Compound & Space group & Case & Functional & Remark & Result \\
\hline
zinc-blende GeSi & - & iron interstitial (Fe_{i}), chemical potentials referenced to the elemental phases & HSE06 & a lower state may be missing; a hybrid suits this metal reservoir poorly; not checked against measurements & defect formation energy at mid-gap 1.76 eV; stable charge state q at midgap EF 1 e; energy of formation for net charge +1 with the electron chemical potential at the VBM 1.21 eV; energy of formation for net charge 0 with the electron chemical potential at the VBM 1.87 eV \\
Si & - & boron interstitial (B_{i}), chemical potentials referenced to the elemental phases & HSE06 & a lower state may be missing; the guest may have taken a host atom's site; not checked against measurements & defect formation energy at mid-gap 3.62 eV; stable charge state q at midgap EF 1 e; energy of formation for net charge +1 with the electron chemical potential at the VBM 3.05 eV \\
ZnTe & F-43m & W on Zn's site, with the pure elements as reservoirs & HSE06 & a hybrid suits this metal reservoir poorly; not checked against measurements & defect formation energy at mid-gap 4.70 eV; stable charge state q at midgap EF 0.00 e; energy of formation for net charge +2 with the electron chemical potential at the VBM 3.11 eV; energy of formation for net charge +1 with the electron chemical potential at the VBM 3.60 eV; energy of formation for net charge 0 with the electron chemical potential at the VBM 4.70 eV; energy of formation for net charge -1 with the electron chemical potential at the VBM 6.60 eV \\
wurtzite ZnO & P63mc & interstitial Cr, with the pure elements as reservoirs & r²SCAN with HSE06 band edges & a lower state may be missing; an unsure finite-size correction; not checked against measurements & defect formation energy at mid-gap -0.15 eV; stable charge state q at midgap EF 3 e \\
Si2CN4 & Aea2, orthorhombic & boron interstitial (B_{i}), chemical potentials referenced to the elemental phases & r²SCAN with HSE06 band edges & a lower state may be missing; not checked against measurements & defect formation energy at mid-gap 2.76 eV; stable charge state q at midgap EF 0.00 e \\
3C-SiC & F-43m, cubic & tungsten interstitial (W_{i}), chemical potentials referenced to the elemental phases & r²SCAN with HSE06 band edges & a lower state may be missing; not checked against measurements & defect formation energy at mid-gap 10.04 eV; stable charge state q at midgap EF 2 e \\
alpha-As2Te3 & C2/m & Si on Te's site, on the 4i site with 3 As neighbours at a mean 2.82 Å, with the pure elements as reservoirs & r²SCAN+rVV10 with HSE06 band edges & a lower state may be missing; not checked against measurements & defect formation energy at mid-gap 1.29 eV; stable charge state q at midgap EF -2 e \\
2H-WSe2 & - & antimony atom occupying a tungsten lattice site (Sb_{W}), chemical potentials referenced to the elemental phases & HSE06 & a hybrid suits this metal reservoir poorly; not checked against measurements & defect formation energy at mid-gap 4.62 eV; stable charge state q at midgap EF -1 e; energy of formation for net charge 0 with the electron chemical potential at the VBM 4.84 eV; energy of formation for net charge -1 with the electron chemical potential at the VBM 5.38 eV; energy of formation for net charge -2 with the electron chemical potential at the VBM 6.81 eV \\
B-Ta2O5 & - & sulfur atom occupying an oxygen lattice site (S_{O}), Wyckoff 4e, CN = 2 (Ta), ⟨d⟩ = 1.91 Å, μ = μ(pure element) for each species & rev-vdW-DF2 with HSE06 band edges & not checked against measurements & defect formation energy at mid-gap 4.05 eV; stable charge state q at midgap EF 0.00 e \\
cubic Y2O3 & Ia-3, cubic & zinc interstitial (Zn_{i}), chemical potentials referenced to the elemental phases & r²SCAN with HSE06 band edges & a lower state may be missing; not checked against measurements & defect formation energy at mid-gap 1.80 eV; stable charge state q at midgap EF 2 e \\
cubic TiSrO3 & - & cobalt atom occupying a titanium lattice site (Co_{Ti}), chemical potentials referenced to the elemental phases & r²SCAN with HSE06 band edges & not checked against measurements & defect formation energy at mid-gap 7.12 eV; stable charge state q at midgap EF -1 e \\
CuAu-ordered AlGaAs2 & - & chlorine interstitial (Cl_{i}), ordered compound, μi set to the pure elements & r²SCAN with HSE06 band edges & a lower state may be missing; not checked against measurements & defect formation energy at mid-gap 1.71 eV; stable charge state q at midgap EF 1 e \\
GeSi3 & P-4m2 & Te on Ge's site, an ordered alloy, with the pure elements as reservoirs & r²SCAN with HSE06 band edges & not checked against measurements & defect formation energy at mid-gap 1.79 eV; stable charge state q at midgap EF 2 e \\
zinc-blende GaSb & F-43m & B on Sb's site, with the pure elements as reservoirs & rev-vdW-DF2 with HSE06 band edges & an unsure finite-size correction; not checked against measurements & defect formation energy at mid-gap 1.24 eV; stable charge state q at midgap EF -2 e \\
ZrHfO4 & P-1, triclinic & bismuth atom occupying a zirconium lattice site (Bi_{Zr}), ordered compound, μi set to the pure elements & rev-vdW-DF2 with HSE06 band edges & not checked against measurements & defect formation energy at mid-gap 7.74 eV; stable charge state q at midgap EF -1 e \\
β-MoSi2 & - & copper interstitial (Cu_{i}), chemical potentials referenced to the elemental phases & r²SCAN with HSE06 band edges & an unsure finite-size correction; a lower state may be missing; not checked against measurements & defect formation energy at mid-gap 3.85 eV; stable charge state q at midgap EF 1 e \\
monoclinic HfO2 & - & gold interstitial (Au_{i}), chemical potentials referenced to the elemental phases & rev-vdW-DF2 with HSE06 band edges & a lower state may be missing; not checked against measurements & defect formation energy at mid-gap 5.62 eV; stable charge state q at midgap EF 1 e \\
ordered inverse spinel SnZn2O4 & P4122, tetragonal & hydrogen atom occupying an oxygen lattice site (H_{O}), 8d site, nearest neighbors 3 Zn + 1 Sn, mean bond length 2.04 Å, Δμ = 0 relative to the pure elements & rev-vdW-DF2 with HSE06 band edges & not checked against measurements & defect formation energy at mid-gap 2.52 eV; stable charge state q at midgap EF 1 e \\
cubic diamond (C) & - & nitrogen interstitial (N_{i}), chemical potentials referenced to the elemental phases & r²SCAN with HSE06 band edges & a lower state may be missing; not checked against measurements & defect formation energy at mid-gap 9.90 eV; stable charge state q at midgap EF 0.00 e \\
GaInZnO4 & R3m, rhombohedral & titanium atom occupying a gallium lattice site (Ti_{Ga}), chemical potentials referenced to the elemental phases & r²SCAN with HSE06 band edges & not checked against measurements & defect formation energy at mid-gap -4.28 eV; stable charge state q at midgap EF 1 e \\
AlSb & - & zinc interstitial (Zn_{i}), chemical potentials referenced to the elemental phases & r²SCAN+rVV10 with HSE06 band edges & a lower state may be missing; not checked against measurements & defect formation energy at mid-gap 1.66 eV; stable charge state q at midgap EF 0.00 e \\
rhombohedral Sb2Te3 & R-3m & interstitial N, with the pure elements as reservoirs & r²SCAN+rVV10 with HSE06 band edges & an unsure finite-size correction; a lower state may be missing; not checked against measurements & defect formation energy at mid-gap 2.10 eV; stable charge state q at midgap EF -1 e \\
FeSi-type RuSi & P213, cubic & hydrogen interstitial (H_{i}), chemical potentials referenced to the elemental phases & r²SCAN with HSE06 band edges & an unsure finite-size correction; not checked against measurements & defect formation energy at mid-gap 0.74 eV; stable charge state q at midgap EF 1 e \\
monoclinic ZrO2 & P21/c & Cl on O's site, on the 4e site with 3 Zr + 1 O neighbours at a mean 2.21 Å, with the pure elements as reservoirs & HSE06 & a lower state may be missing; not checked against measurements & defect formation energy at mid-gap 3.29 eV; stable charge state q at midgap EF 1 e; energy of formation for net charge +1 with the electron chemical potential at the VBM 0.65 eV \\
BN & F-43m, cubic & ruthenium atom occupying a boron lattice site (Ru_{B}), chemical potentials referenced to the elemental phases & r²SCAN with HSE06 band edges & not converged with the cell's size; not checked against measurements & defect formation energy at mid-gap 10.51 eV; stable charge state q at midgap EF 1 e \\
Cu2O & Pn-3m, cubic & aluminum atom occupying a copper lattice site (Al_{Cu}), chemical potentials referenced to the elemental phases & r²SCAN with HSE06 band edges & not checked against measurements & defect formation energy at mid-gap -0.93 eV; stable charge state q at midgap EF 1 e \\
tetragonal BaTiO3 & P4mm & Ni on Ti's site, with the pure elements as reservoirs & r²SCAN with HSE06 band edges & the perfect host is probably unstable at 0 K; not checked against measurements & defect formation energy at mid-gap 7.42 eV; stable charge state q at midgap EF -2 e \\
1T-HfS2 & P-3m1 & Cr on Hf's site, with the pure elements as reservoirs & rev-vdW-DF2 with HSE06 band edges & not checked against measurements & defect formation energy at mid-gap 3.09 eV; stable charge state q at midgap EF -1 e \\
Ta3N5 & Cmcm, orthorhombic & chlorine atom occupying a nitrogen lattice site (Cl_{N}), 8f Wyckoff site, 3 Ta neighbours at a mean 2.01 Å, elemental reservoirs & HSE06 & not checked against measurements & defect formation energy at mid-gap -0.52 eV; stable charge state q at midgap EF 2 e; energy of formation for net charge +2 with the electron chemical potential at the VBM -2.79 eV \\
Al7InN8 & Cm, monoclinic & lithium interstitial (Li_{i}), ordered compound, μi set to the pure elements & r²SCAN with HSE06 band edges & a lower state may be missing; not checked against measurements & defect formation energy at mid-gap 0.47 eV; stable charge state q at midgap EF 1 e \\
zinc-blende BP & F-43m, cubic & sulfur atom occupying a phosphorus lattice site (S_{P}), chemical potentials referenced to the elemental phases & HSE06 & not checked against measurements & defect formation energy at mid-gap 1.30 eV; stable charge state q at midgap EF 1 e; energy of formation for net charge +1 with the electron chemical potential at the VBM 0.32 eV \\
Al7BN8 & Cm & Ga on B's site, an ordered alloy, with the pure elements as reservoirs & HSE06 & not checked against measurements & defect formation energy at mid-gap -0.91 eV; stable charge state q at midgap EF 0.00 e; energy of formation for net charge 0 with the electron chemical potential at the VBM -0.91 eV \\